r²SCAN predicts that monoclinic boric oxide (#9) has an elastic shear modulus of 168 GPa and an E-modulus of 389 GPa. Experiment gives B2O3 (amorphous) a shear modulus of 6.4 GPa (solid-like (unrelaxed) modulus of the glass) and a Young's modulus of 17.4 GPa (293 K). r²SCAN predicts that orthorhombic Fe5OsAl2 (#71) has an elastic shear modulus of 65 GPa and an E-modulus of 174 GPa. r2SCAN+U predicts that orthorhombic MnFeIn2O6 (#62) has an elastic shear modulus of 74 GPa and an E-modulus of 197 GPa. r2SCAN+U gives orthorhombic vanadium(III) oxyfluoride (#31) an elastic shear modulus of 73 GPa and an E-modulus of 190 GPa. r²SCAN gives tetragonal Sr4MgPdSi2 (#140) an elastic shear modulus of 25 GPa and an E-modulus of 62 GPa. r²SCAN gives cubic NiPd4Cu3 (#229) an elastic shear modulus of 52 GPa and an E-modulus of 142 GPa. r2SCAN+U gives Sr3V5O12 (Ia-3d) an elastic shear modulus of 58 GPa and an E-modulus of 150 GPa. r2SCAN+U predicts that MnVBO4 (Pnma) has an elastic shear modulus of 77 GPa and an E-modulus of 200 GPa. r²SCAN predicts that monoclinic SrCaNd2Co4 (#6) has an elastic shear modulus of 16 GPa and an E-modulus of 41 GPa. PBEsol gives hexagonal YCo2Cu3 (#191) an elastic shear modulus of 65 GPa and an E-modulus of 170 GPa. r2SCAN+U gives monoclinic Fe3O5 (#14) an elastic shear modulus of 45 GPa and an E-modulus of 118 GPa. r²SCAN predicts that orthorhombic Ta2NbN5 (#63) has an elastic shear modulus of 104 GPa and an E-modulus of 274 GPa. PBEsol predicts that LuCoC (P42/mmc) has an elastic shear modulus of 72 GPa and an E-modulus of 188 GPa. r2SCAN+rVV10 predicts that TeO2 (P21/c) has an elastic shear modulus of 15 GPa and an E-modulus of 38 GPa. Experiment gives TeO2 (P41212) a Young's modulus of 45 GPa. Experiment gives TeO2 (amorphous) a shear modulus of 20.6 GPa (298 K, ultrasonic). r2SCAN+U gives triclinic CoMn2WO6 (#2) an elastic shear modulus of 47 GPa and an E-modulus of 127 GPa. r2SCAN+U+rVV10 predicts that CoNbF6 (R-3) has an elastic shear modulus of 21 GPa and an E-modulus of 52 GPa.